DFT results

At the rev-vdW-DF2 level, rhodium cluster (n = 2) on a monolayer WS2 support (adsorbed without reacting with the surface) (remark: the same calculation in r2SCAN+rVV10 missed its lab check) shows an energy of the heaped or upright form less the flat-lying form of 1.48 eV.
At the HSE06+D3(BJ)//r²SCAN+rVV10 level, a 4-atom Fe cluster on monolayer MoS2 (unreacted with the surface) (remark: the same calculation in r2SCAN+rVV10 missed its lab check; the flat form isn't level) shows an energy of the heaped or upright form less the flat-lying form of -0.24 eV.